DFT-r2SCAN run on monoclinic HfO2 (P21/c), complex formed by an In dopant on a Hf site and a vacancy on the O sublattice, O sublattice position coordinated by 3 Hf atoms, mean separation 2.08 Å, total spin magnetization 0 μB (charge state +1), 1 μB (charge state 0) (remark: one charge is never the lowest (negative U); the host also self-traps holes; such energies were too low in their lab check) finished: vertical luminescence energy for valence-band hole capture, initial defect charge 0 = 1.62 eV, vertical absorption energy for exciting a valence band electron to the defect at charge +1 = 4.24 eV
DFT-HSE06 run on zinc-blende Si0.5Ge0.5, Re dopant on a Si site, chemically ordered alloy, total spin moment of 2 μ_B in the +1 charge state and 1 μ_B in the 0 charge state (remark: such energies were too low in their lab check) finished: vertical photoluminescence energy for electron capture at charge +1 = 1.00 eV, vertical absorption energy for exciting a valence band electron to the defect at charge +1 = 0.09 eV
HISS run on diamond cubic Si (Fd-3m), complex formed by a substitutional Al atom and a monovacancy, total spin moment of 1 μB in the 0 charge state and 2 μB in the -1 charge state (remark: the spin is unsure; such values missed their lab check) finished: vertical photoluminescence energy for electron capture at charge 0 = 0.56 eV, vertical optical ionization energy, electron to the conduction band, initial charge state -1 = 0.95 eV, vertical luminescence energy for valence-band hole capture, initial defect charge -1 = 0.47 eV, vertical absorption energy for exciting a valence band electron to the defect at charge 0 = 0.86 eV
DFT-r2SCAN run on wurtzite GaN (P63mc), Pt interstitial, total spin moment of 0 μB in the +2 charge state and 1 μB in the +1 charge state (remark: such energies were too low in their lab check) finished: vertical photoluminescence energy for electron capture at charge +2 = 1.46 eV, vertical absorption energy for exciting a valence band electron to the defect at charge +2 = 0.91 eV
HISS run on monoclinic ZrO2 (P21/c), Ru on Zr's site, net spin 1 μB at charge -1 and 0 μB at charge -2 (remark: the host also self-traps holes; such values missed their lab check) finished: vertical luminescence energy for valence-band hole capture, initial defect charge -2 = 3.61 eV, vertical absorption energy for exciting a valence band electron to the defect at charge -1 = 5.53 eV
HISS run on InGaZnO4 (P2/m), Se dopant on an O site, cation-ordered structure, O site coordinated by 1 Ga + 3 In, average distance 2.15 Å, total magnetic moment 1 μB for q = +3 and 0 μB for q = +2, metastable configuration for q = +2 (remark: it has rearranged away from the named sites; one charge is never the lowest (negative U); an unsure charge correction; such values missed their lab check) finished: vertical photoluminescence energy for electron capture at charge +3 = 1.04 eV, vertical absorption energy for exciting a valence band electron to the defect at charge +3 = 3.01 eV
HISS run on monoclinic Ga2O3, Hg dopant on a Ga site, Ga sublattice position coordinated by 6 O atoms, mean separation 2.00 Å, total spin magnetization 1 μB (charge state 0), 0 μB (charge state -1) (remark: the host also self-traps holes; such values missed their lab check) finished: vertical luminescence energy for valence-band hole capture, initial defect charge -1 = 1.01 eV, vertical absorption energy for exciting a valence band electron to the defect at charge 0 = 3.29 eV
DFT-HSE06 run on beta-Si3N4, complex formed by a vacancy on the N sublattice and a vacancy on the Si sublattice, N site, CN = 3 (Si), d_avg = 1.73 Å, M = 1 μB (q = 0), 0 μB (q = -1), metastable at q = -1 (remark: such energies were too low in their lab check) finished: vertical photoluminescence energy for electron capture at charge 0 = 3.19 eV, vertical optical ionization energy, electron to the conduction band, initial charge state -1 = 4.82 eV, vertical luminescence energy for valence-band hole capture, initial defect charge -1 = 0.95 eV, vertical absorption energy for exciting a valence band electron to the defect at charge 0 = 2.58 eV
DD-r2SCAN run on α-Al2O3 (R-3c), Rh dopant on an Al site, total spin moment of 1 μB in the -1 charge state and 2 μB in the -2 charge state (remark: such values missed their lab check) finished: vertical photoluminescence energy for electron capture at charge -1 = 1.41 eV, vertical optical ionization energy, electron to the conduction band, initial charge state -2 = 4.86 eV, vertical luminescence energy for valence-band hole capture, initial defect charge -2 = 5.29 eV, vertical absorption energy for exciting a valence band electron to the defect at charge -1 = 8.74 eV
HISS run on 4H-SiC, complex formed by a Cl dopant on a C site and a vacancy on the C sublattice, h-site C next to h-site C, N↑ − N↓ equivalent to 0 μB with defect charge +1 and 1 μB with defect charge 0 (remark: such values missed their lab check) finished: vertical photoluminescence energy for electron capture at charge +1 = 0.16 eV, vertical optical ionization energy, electron to the conduction band, initial charge state 0 = 1.56 eV, vertical luminescence energy for valence-band hole capture, initial defect charge 0 = 2.12 eV, vertical absorption energy for exciting a valence band electron to the defect at charge +1 = 3.52 eV
DD-r2SCAN run on quartz (SiO2) (P3221), complex formed by a Ga dopant on a Si site and a H interstitial, total spin moment of 1 μB in the +1 charge state and 0 μB in the 0 charge state (remark: such values missed their lab check) finished: vertical photoluminescence energy for electron capture at charge +1 = 6.88 eV, vertical optical ionization energy, electron to the conduction band, initial charge state 0 = 10.15 eV, vertical luminescence energy for valence-band hole capture, initial defect charge 0 = 0.43 eV, vertical absorption energy for exciting a valence band electron to the defect at charge +1 = 3.70 eV
DFT-r2SCAN run on C (Fd-3m), complex formed by a substitutional Ge atom and a monovacancy, total spin moment of 1 μB in the +1 charge state and 2 μB in the 0 charge state (remark: such energies were too low in their lab check) finished: vertical photoluminescence energy for electron capture at charge +1 = 4.13 eV, vertical optical ionization energy, electron to the conduction band, initial charge state 0 = 4.19 eV, vertical luminescence energy for valence-band hole capture, initial defect charge 0 = 0.17 eV, vertical absorption energy for exciting a valence band electron to the defect at charge +1 = 0.23 eV